First-principles data

Compound & Space group & Case & Theory & Work function Φ [eV] \\
\hline
Hf2NbC3 & P-3m1 & (10-12) surface, ending in Hf2NbC3 over Hf2NbC3 & r2SCAN & 3.62 \\
ZnMg$_4$Ba(100) slab & Pmma & Mg termination above Mg and Mg & r2SCAN & 3.41 \\
Ga$_3$Zn$_4$MgLa$_2$(112) slab & P$\bar{4}$m2 & ZnGa termination above La$_2$MgZn$_2$Ga & r2SCAN & 3.77 \\
Heusler AlZrCu$_2$(100) slab & Fm$\bar{3}$m & 2 Cu termination above ZrAl & r2SCAN & 4.51 \\
Ba$_3$Si$_4$(100) slab & P4$_2$/mnm & Si termination above 3 Si, Ba and 4 Ba & r2SCAN & 3.53 \\
Ni$_4$MgCa(100) slab & F$\bar{4}$3m & 2 Ni termination above Mg & r2SCAN & 4.22 \\
Ta$_5$Si(001) slab & Cmmm & Ta$_2$Si termination above 3 Ta & r2SCAN & 3.59 \\
BiLu$_2$O$_2$(101) slab & I4/mmm & Bi termination above O & r2SCAN & 3.79 \\
YCo2Ge2 & I4/mmm & (001) surface, ending in Ge over 2 Co & r2SCAN & 4.72 \\
Ag$_4$Sc$_5$Si$_6$(100) slab & Immm & Ag4Sc5Si6 termination above Ag4Sc5Si6 & r2SCAN & 4.21 \\
AlZr$_3$N(001) slab & Cmcm & Zr termination above N & r2SCAN & 3.48 \\
Ir$_2$MnCr(100) slab & P4/mmm & CrIr termination above MnIr & r2SCAN & 4.76 \\